Simulation summary

crystal; symmetry; case; method; remark; result
Li2TlMgSbSe4(113); Cm; -; r2SCAN+rVV10; -; surface energy 0.39 J/m2
NaTi2TaN4(0001); P63/mmc; -; r2SCAN; -; work function 2.56 eV
ErMn2Si2(001); I4/mmm; -; r2SCAN; on the Er side of (001), nearest to Er and Si; energy of CH4's fragments side by side in r2SCAN 0.07 eV
BaSr2SiO5; I4/mcm; -; an estimate of Ce³⁺'s light (r2SCAN+U ΔSCF and a learned potential's force constants, scaled to measurement); -; estimated energy of Ce³⁺'s 5d-4f emission 2.43 eV
GdAg24InAl6F48; P-1; -; r2SCAN; -; formation energy -2.22 eV/atom
Cu3Mo2O9; Pnma; -; r2SCAN; -; net magnetic moment 0.00 μB/atom
Y9In3N2; P-3m1; -; r2SCAN+rVV10; the magnetic order is undecided; net magnetic moment 0.13 μB/atom
YAgS2; Pnma; P on S's site; the study of a defect (r2SCAN, along one configuration coordinate); -; "width of the defect's emission band at half its height, at 300 K 0.38 eV; defect's Huang-Rhys factor 17.1"